amorphous HfO$_{2}$ film surface with an areal OH density of 6.7/nm², bis(ethylcyclopentadienyl)ruthenium adsorbed on a full inhibitor layer of acetylacetone (enol) (bound by Hacac + OH* → C5H7O2* + H2O; 3.3 per nm²), less one molecule per cell,, 1.19 nm² supercell; rev-vdW-DF2//r²SCAN+rVV10 (remark: not checked against measurements; crowded by its periodic images; one patch of a glass that a learned potential made); molecular adsorption energy (negative if bound): -0.71 eV
bare Cu(111) slab, pentakis(dimethylamido)tantalum adsorbed on a full inhibitor layer of butanethiol (bound by BuSH → C4H9S* + ½ H2; 6.1 per nm²), 1.48 nm² supercell; rev-vdW-DF2//r²SCAN+rVV10 (remark: not checked against measurements); molecular adsorption energy (negative if bound): -0.47 eV
bare Mo(110) slab, dichlorobis(cyclopentadienyl)hafnium adsorbed, 1.12 nm² supercell; rev-vdW-DF2//r²SCAN+rVV10 (remark: this method missed its lab check on desorption); molecular adsorption energy (negative if bound): -2.11 eV
bare W(110), MoCl5 adsorbed on a full inhibitor layer of ethanethiol (bound by EtSH → C2H5S* + ½ H2; 6.1 per nm²), 1.48 nm² cell; optB88-vdW//r²SCAN+rVV10 (remark: not checked against measurements; the adsorbed precursor is ionized, so this holds only at about one per cell); molecular adsorption energy (negative if bound): -1.57 eV
amorphous Ta$_{2}$O$_{5}$ film surface with an areal OH density of 4.7/nm², H2 adsorbed on a full inhibitor layer of trimethoxy(propyl)silane (bound by Si(nPr)(OMe)3 + H* → SiC5H13O2* + CH4O; 1.6 per nm²), 1.27 nm² supercell; rev-vdW-DF2//r²SCAN+rVV10 (remark: r2SCAN+rVV10 missed its lab check on layers' densities and losses; one patch of a glass that a learned potential made; the slab has a lower form); molecular adsorption energy (negative if bound): -0.07 eV
amorphous SiO2 with 4.1 OH per nm², dicarbonyl(methylcyclopentadienyl)(nitrosyl)molybdenum adsorbed, 1.45 nm² cell; optB88-vdW//r²SCAN+rVV10 (remark: not checked against measurements; one patch of a glass that a learned potential made; the slab has a lower form); molecular adsorption energy (negative if bound): -1.40 eV
amorphous TiO2 with 4.1 OH per nm², bis(ethylcyclopentadienyl)ruthenium adsorbed on a full inhibitor layer of pyridine (bound by pyridine + H* → C5H6N*; 1.4 per nm²), less one molecule per cell,, 1.46 nm² cell; rev-vdW-DF2//r²SCAN+rVV10 (remark: not checked against measurements; one patch of a glass that a learned potential made); molecular adsorption energy (negative if bound): -0.81 eV
bare TiN(100) slab, bis(ethylbenzene)molybdenum adsorbed on a full inhibitor layer of butanal (bound by butanal → C4H7O* + ½ H2; 5.6 per nm²), less one molecule per cell,, 1.78 nm² supercell; r²SCAN+rVV10 (remark: not checked against measurements); molecular adsorption energy (negative if bound): -0.93 eV